Simulation summary

[r²SCAN+rVV10 with HSE06 band edges] Sr2ZnSbP (P21/m), Li on Zn's site: transition level above valence band (0/-1) = 0.01 eV, transition level below conduction band (0/-1) = 0.98 eV
[HSE06] Cu2MgGeTe4 (I-42m), Al_{Ge} defect: transition level above valence band (0/-1) = 0.05 eV, transition level below conduction band (0/-1) = 0.83 eV
[HSE06] wurtzite zinc oxide, N_{O}–Na_{Zn} complex (remark: N_O–Na_Zn(+4) may not be converged): transition level above valence band (+4/+2) = 0.61 eV, transition level below conduction band (+4/+2) = 1.92 eV
[r²SCAN with HSE06 band edges] 3C-silicon carbide, Al_{i} defect (remark: further charges may be stable): transition level above valence band (+3/+2) = 1.69 eV, transition level below conduction band (+3/+2) = 0.54 eV
[DD-RSH-CAM] zircon (ZrSiO4), Si_{i} defect (remark: further charges may be stable): transition level above valence band (-2/-4) = 7.07 eV, transition level below conduction band (-2/-4) = 0.95 eV
[r²SCAN with HSE06 band edges] Cs2PtC2 (P-3m1), Al_{C} defect: transition level above valence band (+1/0) = 0.28 eV, transition level below conduction band (+1/0) = 1.65 eV, transition level above valence band (0/-1) = 1.33 eV, transition level below conduction band (0/-1) = 0.60 eV
[HSE06] SnTa2O6 (C2/c), interstitial O (remark: further charges may be stable): transition level above valence band (0/-2) = 1.64 eV, transition level below conduction band (0/-2) = 1.39 eV
[HSE06] T2-MgAl2C2 (P-3m1), C vacancy: transition level above valence band (-1/-2) = 2.20 eV, transition level below conduction band (-1/-2) = 0.29 eV
[HSE06] wurtzite gallium nitride (P63mc), As_{N} defect: transition level above valence band (+1/0) = 0.40 eV, transition level below conduction band (+1/0) = 2.79 eV [experiment: GaN (P63mc): defect level above the valence band = 0.6 eV (for As, donor-like state, approximate value)]
[HSE06] Sr2Bi2O2Se3 (C2/m), F on Se's site, site 4i at 0.37 0 0.29: transition level above valence band (+1/-1) = 1.09 eV, transition level below conduction band (+1/-1) = 0.60 eV
[HSE06] Cd2ZnS3 (Imm2), Vac_{Zn} defect: transition level above valence band (+2/0) = 0.79 eV, transition level below conduction band (+2/0) = 1.57 eV, transition level above valence band (0/-2) = 1.03 eV, transition level below conduction band (0/-2) = 1.33 eV
[HSE06] strontium yttrium oxide (Fd-3m), Y_{Sr} defect (remark: further charges may be stable): transition level above valence band (+1/0) = 5.24 eV, transition level below conduction band (+1/0) = 0.04 eV
[r²SCAN with HSE06 band edges] scheelite-type barium tungstate (I41/a), F_{O} defect: transition level above valence band (+1/0) = 4.27 eV, transition level below conduction band (+1/0) = 2.04 eV, transition level above valence band (0/-1) = 4.96 eV, transition level below conduction band (0/-1) = 1.36 eV
[r²SCAN with HSE06 band edges] MgZn3Se4 (I-42m), Se_{Zn} defect, site 2b at 0 0 0.5: transition level above valence band (+2/+1) = 0.31 eV, transition level below conduction band (+2/+1) = 2.37 eV, transition level above valence band (+1/0) = 0.73 eV, transition level below conduction band (+1/0) = 1.95 eV, transition level above valence band (0/-1) = 1.85 eV, transition level below conduction band (0/-1) = 0.82 eV
[r²SCAN with HSE06 band edges] beta-HfMo2O8 (C2/c), Pm on Hf's site (remark: 4f levels left out): transition level above valence band (0/-1) = 1.01 eV, transition level below conduction band (0/-1) = 3.37 eV
[r²SCAN+rVV10 with HSE06 band edges] Ge3TeSe2 (P3m1), Te vacancy (remark: further charges may be stable): transition level above valence band (0/-1) = 0.00 eV, transition level below conduction band (0/-1) = 0.69 eV, transition level above valence band (-1/-2) = 0.00 eV, transition level below conduction band (-1/-2) = 0.69 eV
[r²SCAN with HSE06 band edges] K2CdO2 (Pbcn), Cd_{K} defect (remark: further charges may be stable): transition level above valence band (+1/-1) = 2.58 eV, transition level below conduction band (+1/-1) = 0.15 eV
[r2SCAN] fluorite calcium fluoride, Y_{Ca}–H_{i} complex (remark: Y_Ca–H_i(+2) is lower with its parts further apart): transition level above valence band (+2/0) = 4.19 eV
[r²SCAN with HSE06 band edges] YAgSe2 (P212121), Y vacancy: transition level above valence band (+1/-2) = 0.14 eV, transition level below conduction band (+1/-2) = 1.92 eV
[HSE06] Li4WO5 (P-1), vanadium substitutional on lithium, site 2i at 0.07 0.19 0.7 (remark: further charges may be stable): transition level above valence band (+4/+3) = 1.65 eV, transition level below conduction band (+4/+3) = 3.41 eV, transition level above valence band (+3/+2) = 2.15 eV, transition level below conduction band (+3/+2) = 2.91 eV, transition level above valence band (+2/+1) = 3.51 eV, transition level below conduction band (+2/+1) = 1.55 eV
[HSE06] HfZrO4 (Pc), Mg on Hf's site next to Sc on Hf's site, an ordered alloy: transition level above valence band (-1/-3) = 1.66 eV, transition level below conduction band (-1/-3) = 3.92 eV
[HSE06] BaP3 (C2/m), C_{P} defect, site 4i at 0.41 0 0.02: transition level above valence band (+1/0) = 0.26 eV, transition level below conduction band (+1/0) = 0.91 eV, transition level above valence band (0/-1) = 0.81 eV, transition level below conduction band (0/-1) = 0.36 eV
[r²SCAN with HSE06 band edges] SnGeO4 (Cmmm), interstitial Sn (remark: further charges may be stable): transition level above valence band (+4/+2) = 2.52 eV, transition level below conduction band (+4/+2) = 0.45 eV, transition level above valence band (+2/+1) = 2.89 eV, transition level below conduction band (+2/+1) = 0.08 eV, transition level above valence band (+1/0) = 2.95 eV, transition level below conduction band (+1/0) = 0.02 eV
[r²SCAN with HSE06 band edges] tetragonal barium magnesium disilicate, Vac_{Ba} defect (remark: further charges may be stable): transition level above valence band (-1/-2) = 2.41 eV, transition level below conduction band (-1/-2) = 3.86 eV
[r²SCAN with HSE06 band edges] type-II clathrate germanium, Al_{Ge} defect, site 96g at 0.07 0.07 0.37: transition level above valence band (0/-1) = 0.26 eV, transition level below conduction band (0/-1) = 1.16 eV [experiment: Ge (diamond, Fd-3m): defect level above the valence band = 0.01 eV (for Al, acceptor), defect level above the valence band = 0.0102 eV (for Al, acceptor, substitutional)]
[r²SCAN with HSE06 band edges] KAuS5 (Ibam), As on S's site, site 16k at 0.21 0.18 0.11: transition level above valence band (+1/0) = 0.78 eV, transition level below conduction band (+1/0) = 1.84 eV, transition level above valence band (0/-1) = 1.64 eV, transition level below conduction band (0/-1) = 0.97 eV
[HSE06] zinc phosphorus trisulfide (C2/m), As_{S} defect, site 8j at 0.25 0.33 0.25: transition level above valence band (+3/+1) = 0.69 eV, transition level below conduction band (+3/+1) = 2.49 eV, transition level above valence band (+1/0) = 0.79 eV, transition level below conduction band (+1/0) = 2.39 eV, transition level above valence band (0/-1) = 1.20 eV, transition level below conduction band (0/-1) = 1.98 eV
[r²SCAN with HSE06 band edges] BaGe2O5 (Cmce), Ge vacancy, site 8f at 0 -0.0 0.36: transition level above valence band (-1/-2) = 2.40 eV, transition level below conduction band (-1/-2) = 1.51 eV, transition level above valence band (-2/-3) = 2.56 eV, transition level below conduction band (-2/-3) = 1.35 eV, transition level above valence band (-3/-4) = 3.13 eV, transition level below conduction band (-3/-4) = 0.78 eV
[HSE06] tetragonal silver gallium sulfide, Si_{Ga} defect: transition level above valence band (+1/0) = 2.22 eV, transition level below conduction band (+1/0) = 0.03 eV
[DD-RSH-CAM] K2NiF4-type dicalcium silicate (I4/mmm), P_{Si} defect: transition level above valence band (+1/-1) = 6.05 eV, transition level below conduction band (+1/-1) = 1.88 eV
[r²SCAN with HSE06 band edges] NaErO2 (C2/c), Cl_{O} defect, site 8f at 0.21 0.44 0.21 (remark: further charges may be stable; 4f levels left out): transition level above valence band (+1/0) = 5.25 eV, transition level below conduction band (+1/0) = 0.62 eV
[r²SCAN+rVV10 with HSE06 band edges] MgZnSe2 (P3m1), Al on Zn's site: transition level above valence band (+1/0) = 2.74 eV, transition level below conduction band (+1/0) = 0.03 eV